DFT (r2SCAN) predicts that an O atom (bonded to 1 Ga and 2 Zn; 3.16 Å from the defect) at interstitial H (charge -1; as a hydroxyl; nearest metals Ga at 2.6 Å, Zn at 2.6 Å, Zn at 2.7 Å, In at 3.0 Å and Ga at 3.2 Å) in amorphous InGaZnO4 (a-InGaZnO4) (remark: such values missed their lab check; a learned potential made the glass; it may ionize in a larger cell; metals trap two of the electrons, and in HSE06 such forms are almost never as stable as charge +1; includes a lasting rearrangement of the glass) has a NQCC C_Q for ¹⁷O of 4.57 MHz and a quadrupolar asymmetry of 0.61.